Simulation summary

interstitial H in amorphous Sn-Zn oxide (Sn:Zn = 1:1), 155-atom sample no. 3, Fermi level at the conduction band minimum, against ½H2 by DD-PBE0 (remark: a learned potential made the glass; not checked against measurements; includes a lasting rearrangement of the glass) => formation energy at the most stable site (charge -1, as a hydroxyl beside two trapped electrons) -0.88 eV